Simulation summary

Pt2I3Cl [P21/c] was studied in HSE06, where its computed least direct gap equals 2.22 eV.
Li2BaCaH6 [P4/mmm] was studied in r2SCAN, where its formation energy equals -0.56 eV per atom.
KNbS2 [P63/mmc] was studied in r2SCAN+rVV10, where its formation energy equals -1.43 eV per atom.
Within r2SCAN, NaAl3Ti2O9 [R-3] is found to have a volume of 10.0 Å³ per atom.